DFT results

Task: estimate the r²SCAN result for the (100) surface of MnAg3Se4 (space group I-42m) (11.7 Å film).
Answer: net magnetic moment μ 0.27 Bohr magnetons per atom

Task: estimate the GGA-PBEsol result for the (10-10) TiFeP surface (space group P-62m, hexagonal) (film thickness 10.2 Å).
Answer: net magnetic moment μ 0.22 Bohr magnetons per atom